## amorphous In-Ga-Zn oxide (In:Ga:Zn = 2:1:2), In atom (bonded to 6 O; to 5 O without the defect; 2.89 Å from the defect) at an O vacancy (charge +2; the missing O was bonded to 3 In; nearest metals In at 2.2 Å, In at 2.9 Å, In at 3.0 Å, Zn at 3.1 Å and Ga at 3.6 Å)
r2SCAN meta-GGA results
remark: not checked against measurements; a learned potential made the glass; without the cell's charged background, about 0.2 eV higher per unit of positive charge; with the core hole its sign may differ
initial-state chemical shift of the In 1s binding energy from its mean in the defect-free film: 0.37 eV
initial-state ΔBE(In 1s) vs. the same atom without the defect: 0.57 eV

## cubic hafnium(III) nitride (HfN) [Fm$\bar{3}$m, cubic], Ru impurity, rich limits set by the pure elements or spontaneous vacancies, ignoring other compounds
optB86b-vdW on r2SCAN geometries results
remark: not checked against measurements; this route is in doubt
equilibrium activation energy for diffusion by the interstitial mechanism, relative to its most stable site (Hf-rich limit): 5.53 eV
equilibrium activation energy for diffusion by the interstitial mechanism, relative to its most stable site (N-rich limit): 7.07 eV

## amorphous Si3N4 with 4.3 NH2 and 4.3 NH per nm², reaction N-H* + Ru(cymene)(chd) → N-Ru(chd)(cymene·H)* (Ru(cymene)(chd) = (1,3-cyclohexadiene)(p-cymene)ruthenium), 1.16 nm² cell
ωB97M-V//r2SCAN+rVV10 results
remark: r2SCAN+rVV10 missed its lab check on barriers; a lower path may exist; crowded by its periodic images; its edge-sharing tetrahedra may be unusually reactive; one patch of a glass that a learned potential made; the saddle may be that of another motion; the slab has a lower form
transition-state energy relative to the adsorbed state: 2.03 eV
transition-state energy relative to the separated reactants: 0.85 eV

## Co/Si-terminated CoSi$_{2}$(110) with one outermost Co atom replaced by W
BEEF-vdW on rescaled rev-vdW-DF2 geometries results
remark: the same calculation in rev-vdW-DF2 missed its lab check on pure metals; reference state: metastable, as the impurity lies lower away from the site
solute segregation energy (zero at the corresponding site 3.8 Å deep, negative where this site is more stable): -0.57 eV